Computed values

Formula; Space group; Case; Functional; Remark; Result
AlH(CH3)Cl on the Al/Co-terminated (110) surface of CoAl; -; -; rev-vdW-DF2; some starts fell apart, so it may be short-lived; "intra-adsorbate Al–Cl bond length 2.29 Å; intra-adsorbate Al–H bond length 1.97 Å"
the reaction SiCl2I* → SiCl2* + I* on Si-terminated Mo3Si(110); -; -; rev-vdW-DF2; -; "length of the breaking Si-I bond in the transition state 3.21 Å; rigid-slab imaginary frequency at the first-order saddle point, given as a positive number 59 1/cm; net QTAIM charge on the adsorbate in the transition state -0.51 e; zero-point energy correction to the forward activation energy -0.01 eV"
Si adatom on a MnP-type IrSi(011) surface whose outermost layer is silicon; -; ideal cut, lowest-energy termination; DFT (r2SCAN); "not checked against measurements; the perfect crystal would probably distort at 0 K; the crystal distorts easily, so it may depend on the cell"; "Vineyard hopping prefactor ν across [100] 1.3 THz; size of the imaginary frequency along the reaction coordinate at the transition state, jump across [100] 2.3 THz"
a-In-Zn-O (cation ratio In:Zn = 1:3); -; "O atom (bonded to 3 Zn; to 5 Zn without the defect; 2.96 Å from the defect) at interstitial H (charge +1; as a hydroxyl; nearest metals Zn at 2.4 Å, Zn at 2.5 Å, Zn at 2.6 Å, In at 2.7 Å and Zn at 2.8 Å)"; LAK on r2SCAN geometries; "such values missed their lab check; a learned potential made the glass; includes a lasting rearrangement of the glass"; ¹⁷O C_Q -4.38 MHz
Cu; Fm-3m; adsorbed Cl* on the (100) facet, unreconstructed, with the step along [011], on the vicinal (9 -1 1) surface with terraces 11.4 Å wide, one Cl per 7.6 Å of step, with Cl at the step, bonded to 1 Cu of the step's edge; DFT-PBEsol; "not checked against measurements; on a coarse k-mesh; may be a saddle"; energy relative to the most stable step site 0.53 eV
dissociative electron capture by gaseous AsS2 to give AsS + S⁻; -; -; ωB97M-V//ωB97X-D3(BJ); not checked against measurements; thermochemical threshold E_th(0 K) 0.39 eV
adsorbed NF3 on bare Pt(111); -; coverage 0.94 per nm², reacted: split into NF (on Pt) and 2 × F (on Pt), 2 F-N bonds opened; rev-vdW-DF2; "the same calculation in r2SCAN+rVV10 missed its lab check; other products may be lower"; energy change on reactive adsorption of the gas-phase molecule (negative if exothermic) -1.52 eV
glassy InGaZnO4; -; O atom (neighbours Ga at 1.84 Å (which has 4 O), Zn at 1.91 Å (4 O), Zn at 2.24 Å (4 O), In at 2.27 Å (5 O)), defect-free, quenched sample 2, 1 eV broadening, energy scale calibrated to ZnO's measured peak; r2SCAN with a full core hole; "such values missed their lab check; a learned potential made the glass"; "O K-edge absorption onset at a cross section of 0.25 Mb 532.33 eV; centroid energy of the O K-edge absorption spectrum between 528 and 548 eV 538.43 eV; O K-edge NEXAFS peak position (1st of 4) 534.3 eV; energy position of oxygen K-edge XANES peak 2 of 4 536.2 eV; energy of the 3rd of 4 peaks in the O K-edge XAS spectrum 538.5 eV; E_peak (O K-edge XAS, peak 4 of 4) 544.4 eV"